DFT results

Calculations on interstitial H in amorphous InGaZnO4 of low density (5.53 g/cm³) (charge -1, as a hydroxyl whose O is bonded to Zn at 2.01 Å, Ga at 2.09 Å, In at 2.25 Å, with the next O 1.66 Å from H) with r2SCAN (remark: a learned potential made the glass; this method's wavenumbers just missed their lab check) yield a harmonic O-H stretch wavenumber of 3170 cm-1, a O-H bond length of 0.990 Å and a Bader charge of H of 0.60 e.
With RPBE ΔSCF on r2SCAN+rVV10 geometries, we obtain for a surface Ru atom (bonded to 9 Ru, and to O of the adsorbate; 1.2 Å below the adsorbate-free surface's top heavy atom) beside intact adsorbed acetone on Ru(0001) with a quarter monolayer of atomic oxygen adsorbed at hcp hollows in a (2×2) arrangement (surface concentration Γ = 0.99 nm⁻²) a core-level Ru 3d5/2 binding energy (from the Fermi level, calibrated to one measured line) of 279.77 eV and a core-level Ru 3d5/2 binding-energy shift (relative to the substrate's own line) of -0.22 eV.
With ωB97M-V/C-PCM//B3LYP-D4, we obtain for the aqueous Y(OH)2(H2O)-OY(OH)2(H2O) + HCl reaction (Y–O cleavage, Y2O3 cluster model) (1 M pre-complexed etchant, +3 explicit H2O, new metal-ligand bond forms first) (remark: this method missed its lab check; includes the metal's uptake of water; the metal may hold too few waters; forms with a further bridge, which can be much lower, were left out) a Gibbs energy of the reactant complex relative to the separated reactants (25 °C) of -187.6 kJ/mol, a Gibbs energy of the first transition state relative to the separated reactants (Y-Cl forms, 25 °C) of -172.7 kJ/mol, a Gibbs energy of the intermediate relative to the separated reactants (with the bond whole and a new group other than water on the metal, 25 °C) of -189.0 kJ/mol, a Gibbs energy of the second transition state relative to the separated reactants (Y-O breaks, 25 °C) of -137.0 kJ/mol and a Gibbs energy of the product complex relative to the separated reactants (25 °C) of -144.4 kJ/mol.
With transition-state theory on optB88-vdW//r2SCAN+rVV10, we obtain for the reaction Mo(C6H6)2 → C12H11Mo* + H* (by C-H scission) at a full inhibitor layer of acetylacetone (enol) (bound by Hacac → C5H7O2* + ½ H2; 3.3 per nm²), less one molecule per cell, on bare (110) face of molybdenum (10 Pa gas pressure, 1.54 nm² cell) (remark: not checked against measurements; a spectator ligand has slipped on or left its metal; a structure isn't fully relaxed; assumes that the H is carried off; from a constrained structure, not a true saddle; with estimated vibrations) a log10 of the net rate per site in s⁻¹, ignoring competing reactions (150 °C) of -16.8, a log10 of the net rate per site in s⁻¹, ignoring competing reactions (250 °C) of -13.8 and a log10 of the net rate per site in s⁻¹, ignoring competing reactions (350 °C) of -11.7.
With r2SCAN+rVV10 on rescaled rev-vdW-DF2 geometries, we obtain for Ti in place of one Sc atom 0.2 Å below the Al/Sc-terminated Al3Sc(111) surface (remark: the same calculation in rev-vdW-DF2 missed its lab check on pure metals) a substitution energy (Ti taken from solid Ti, Sc returned to solid Sc) of 0.10 eV and a segregation energy (from the like site 4.9 Å deep, negative if this site is favored) of -0.16 eV.
Calculations on the reaction Mo(CO)6 → Mo(CO)5* + CO at a full inhibitor layer of pivalic acid (bound by tBuCOOH + OH* → C5H9O2* + H2O; 2.8 per nm²) on amorphous SiO2 surface bearing 4.1 OH groups per nm² (1.45 nm² surface unit cell) with r2SCAN+rVV10 (remark: one patch of a glass that a learned potential made; the slab has a lower form) yield a Bader charge of the reacting O atom at the transition state of -1.68 e, a Bader charge of the reacting Mo atom at the transition state of 1.44 e and a Bader charge of the reacting C atom at the transition state of 1.18 e.
With HSE06-D3(BJ)//r2SCAN+rVV10, we obtain for the etch step (*Si)3Si(CH3) + HF(g) → (*Si)2SiF(CH3) + *SiH (HF breaking the Si-Si back bond) on slab of Si(111) in which every first-layer atom is bonded to one CH3 (1.15 nm² supercell) (remark: r2SCAN+rVV10 missed its lab check on barriers; a lower path may exist) an activation barrier (from the adsorbed state) of 2.57 eV, a transition-state energy (relative to the separated reactants) of 2.43 eV and a reverse barrier of 2.11 eV.
Calculations on a Cr atom occupying a Ga lattice site in wurtzite GaN in P6_3mc (charge +1, spin 1, about C3v symmetry, nucleus: N with 4 Ga at 1.94 to 1.95 Å, 3.75 Å from the atom with the most spin, mean of 6 alike) with HSE06 yield a principal ¹⁴N hyperfine value (smallest in size) of 0.30 MHz, a principal ¹⁴N hyperfine value (middle in size) of 0.36 MHz, a principal ¹⁴N hyperfine value (largest in size) of 0.69 MHz and a core-polarization part of the isotropic ¹⁴N hyperfine coupling of -0.04 MHz.